DFT results

compound, symmetry, system, method, result
La5Zn2Sn, I4/mcm, "In replacing Zn (In_Zn), 1 out of 8", r2SCAN+D3(BJ), substitution energy E_sub -0.7 eV
TaWN, P31m, "(10-10)-oriented surface, 4.5-Å-thick slab", r²SCAN, N(E) within ~0.2 eV of EF 0.914 states/eV per atom
Ca5Cu2Cd, Fmmm, -, r²SCAN, a 11.15 Å; b-axis lattice constant 11.18 Å; lattice parameter c 14.73 Å
Mg2Pd3Si, R-3m, "Al replacing Si (Al_Si), 1 out of 4", GGA-PBEsol, substitution energy E_sub 0.2 eV